Simulation summary

Crystal & Functional & Remark & Result \\
\hline
Fm-3m SrS(100) on Pnma LaAsTe(101) & r2SCAN+rVV10 with HSE06 band edges & - & VBM of SrS relative to LaAsTe -1.66 eV; CBM of SrS relative to LaAsTe 1.30 eV \\
a-SiO₂/a-HfO₂ (oxide layer: 50% Ba + 50% Na) & r2SCAN meta-GGA & a learned potential made the glass & thickness increase 2.29 Å; formation energy E_f per cation (crystalline oxide reference) -1.40 eV \\
CdO (100) (Fm-3m) on Y₂Ti₂O₇ (100) (Fd-3m) & r2SCAN+rVV10 with HSE06 band edges & - & VBM of CdO relative to Y₂Ti₂O₇ 0.416 eV; CBM of CdO relative to Y₂Ti₂O₇ -3.21 eV \\
PbF₂ (111) (Fm-3m) on MgPSe₃ (0001) (R-3) & r2SCAN+rVV10 with HSE06 band edges & - & VBM of PbF₂ relative to MgPSe₃ -0.830 eV; CBM of PbF₂ relative to MgPSe₃ 1.60 eV \\